Calculated properties

hydroxylated (-111) surface of monoclinic HfO2 with 2.3 terminal and 2.3 bridging OH groups per nm², Hf atom (in C7H11HfN; bonded to N and 5 C, and to 4 O of the surface) of the adsorbed product of the step O-H* + O-Hf(C5H5)(NMe2)2* → (O)2Hf(C5H5)(NMe2)* + HNMe2 (earlier: HfCp(NMe2)3 binds at O-H and loses NMe2 as HNMe2), at a coverage of 0.76/nm²
functional: PBEsol ΔSCF on r²SCAN+rVV10 geometries
remark: its lab check passed, but had no case like this; its calibration, in a metal, may not carry over; the product may have lower forms; less sure for a transition metal in a compound
Hf 4f7/2 BE (vs. E_vac of the adsorbate-free surface, one-point calibration to experiment): 20.54 eV